formula  case  functional  remark  root-mean-square matrix element for hole scattering by dopants, multiplied by the cell volume, at wavevector transfer 0.81 Å⁻¹ and 0.29 eV from the band edge [eV Å³]
GaP (space group F-43m) doped with Be to 1.5×10²¹ cm⁻³ (6.25% substitution of Ga)  neutral dopants in a periodic supercell, undoped r2SCAN lattice parameters, without SOC  r2SCAN meta-GGA  not checked against measurements  17